Na6NbPS8 (space group F-43m); r2SCAN; net magnetic moment 0.0 μB/atom
TlFe(SeO4)2 (space group P321); r2SCAN+U; formation energy -1.0 eV/atom
monoclinic CaK<sub>4</sub>Mo<sub>2</sub>S<sub>6</sub> (space group C2, no. 5); r2SCAN; volume 27 Å³/atom
hexagonal Cl<sub>6</sub>MoNa<sub>3</sub> (space group P6<sub>3</sub>/mcm, no. 193); r2SCAN+rVV10; formation energy -1.8 eV/atom
Tl5Te2I (space group I4/mcm); r2SCAN; density 8.10 g/cm³; energy above competing phases -27 meV/atom; cohesive energy 2.51 eV/atom
rhombohedral Mn<sub>2</sub>SSe (space group R3m, no. 160); r2SCAN; density 3.99 g/cm³; energy above competing phases 8 meV/atom; cohesive energy 4.01 eV/atom
hexagonal BeGeTi (space group P6<sub>3</sub>/mmc, no. 194); r2SCAN; density 5.40 g/cm³; cohesive energy 4.58 eV/atom; states at Fermi level 0.22 per eV per atom
BaMgPt (space group Pnma); PBE; density 7.31 g/cm³; energy above competing phases -22 meV/atom; cohesive energy 3.66 eV/atom; states at Fermi level 0.32 per eV per atom
rhombohedral AuO<sub>2</sub>Sc (space group R-3m, no. 166); HSE06; calculated least direct gap 2.91 eV
orthorhombic GaLu<sub>3</sub>O<sub>6</sub> (space group Cmc2<sub>1</sub>, no. 36); HSE06; calculated least direct gap 5.23 eV
rhombohedral Cs<sub>2</sub>I<sub>6</sub>PbSn (space group R3, no. 146); HSE06; formation energy -1.1 eV/atom
trigonal MnS<sub>3</sub>Tl<sub>4</sub> (space group P3m1, no. 156); r2SCAN, by a search for non-collinear orders; net moment with spins free to turn 0.00 μB per formula unit